DFT results

With r2SCAN ΔSCF on r2SCAN+rVV10 geometries, we obtain for a surface O atom (bonded to H and Si, and to Hf of the adsorbate; 0.3 Å below the adsorbate-free surface's top heavy atom) beside intact adsorbed HfCl4 on dried amorphous SiO2, with strained, exposed Si and 1.4 free OH per nm² (coverage 0.69 per nm²) (remark: its lab check passed, but had no case like this; one small patch, and a learned potential made the glass; the surface is metastable, as it has a lower form; at best metastable, as a reacted form is lower) an EB(O 1s) (adsorbate-free surface E_vac = 0, calibrated to one experimental line) of 539.70 eV, an O 1s binding energy shift relative to the substrate peak of 1.54 eV, an O 1s initial-state shift vs. the substrate line of 1.36 eV and a core-hole screening contribution to the O 1s BE shift relative to the substrate signal of 0.18 eV.